Calculated properties

compound	symmetry	case	theory	remark	highest Γ-point phonon frequency [cm-1]
CuCd2GaSe4	I-4, no. 82	-	r2SCAN meta-GGA	without LO-TO splitting	242
MgScPtAu	F-43m, no. 216	on the lattice of MgScPtCu	DFT-LDA	without LO-TO splitting	312
MgLaNO	Pmc2_1, no. 26	-	r2SCAN+D3(BJ)-ATM	without LO-TO splitting	543
ScInS3	P2_1/m, no. 11	-	DFT (PBEsol)	doubtful: it relaxed to a cell whose proportions differ from the given one's by over 8%; without LO-TO splitting	350
NiAs-type SnCu	-	+1.2% biaxial strain in the (10-10) plane	HSE06 hybrid DFT	without LO-TO splitting	212
KBiSSe	R3m, no. 160	-	r2SCAN meta-GGA	without LO-TO splitting	226
Cu2Al	I4/mmm	-	r2SCAN meta-GGA	without LO-TO splitting	302
Re5Ga	Cmmm, no. 65	+1.5% biaxial strain in the (100) plane	r2SCAN meta-GGA	without LO-TO splitting	206